HSE12s predicts that tetragonal V2In(100) surface [I4/mmm] (film thickness 7.9 Å) has an E_vac − EF of 3.4 eV.

HSE06 gives tetragonal HfZr2Zn3(110) surface [P4/mmm] (film thickness 11.6 Å) an E_vac − EF of 4.2 eV.